r2SCAN shifted to the HSE06 gap predicts that SrSnTeO6 [P-31c] has a refractive index at long wavelengths of 1.78, an electronic permittivity of 3.18, a refractive index at 589 nm of 1.81, a birefringence at long wavelengths of 0.047, a birefringence at 589 nm of 0.050 and a Abbe number of 46.
DFT (r2SCAN) predicts that Sr4AlGe3 [Pmm2] has an electrons per atom (filled shells, Al 3p) of 2.8, a band centre from the Fermi level (filled shells, Al 3p) of -1.61 eV, an electrons per atom (filled shells, Ge 4s) of 1.6, a band centre from the Fermi level (filled shells, Ge 4s) of -8.27 eV, an electrons per atom (filled shells, Ge 4p) of 3.6 and a band centre from the Fermi level (filled shells, Ge 4p) of -2.10 eV.
r2SCAN+rVV10 predicts that Ca3Au2Sb2 [C2/m] has a mean interband ε2 from 800 to 2500 nm of 8.8.
hybrid DFT (HSE06) gives Ba5CaTe6 [C2/m] a theoretical least direct gap of 2.69 eV, a theoretical band gap with spin-orbit coupling of 1.98 eV and a theoretical least direct gap with spin-orbit coupling of 2.47 eV.
r2SCAN+rVV10 shifted to the HSE06 gap predicts that BrCl [Cmcm] has a refractive index at long wavelengths of 2.29, an electronic permittivity of 5.24, a refractive index at 589 nm of 2.46, a birefringence at long wavelengths of 1.209, a birefringence at 589 nm of 1.467 and a Abbe number of 9.5.
r2SCAN+U predicts that LaCeMo2O8 [I-4] has a mean Bader charge (La) of 2.25 e, a mean Bader charge (Ce) of 2.24 e, a mean Bader charge (Mo) of 2.54 e and a mean Bader charge (O) of -1.20 e.
r2SCAN+rVV10 gives LiZr3Se6 [P-3m1] a daylight through a 10 nm film of 33 %, a width of hyperbolic range of 0.25 eV and a mean interband ε2 from 800 to 2500 nm of 0.50.
r2SCAN+rVV10 gives Ba5Sb2O2 [P4/mmm] an electrons per atom (filled shells, O 2p) of 5.3 and a band centre from the valence band top (filled shells, O 2p) of -2.49 eV.
r2SCAN+U gives La4NiCo3O12 [P-1] an elastic constant (C45) of 1.4 GPa, an elastic constant (C46) of -3.0 GPa and an elastic constant (C56) of 1.9 GPa.
r2SCAN + SOC gives CsLuW2O8 [P2/c] a r2SCAN gap with the coupling of 3.80 eV.
DFT (r2SCAN) gives Ca2B2O5 [P-1] an energy above hull of 30 meV/atom, a cohesive energy of 6.45 eV/atom and a density of 2.77 g/cm³. Measurements on Ca2B2O5 (P21/c) find a density of 2.85 g/cm³.
DFT (r2SCAN) predicts that Li8CeSe6 [R-3] has a distance to the next valence band of 0.00 eV.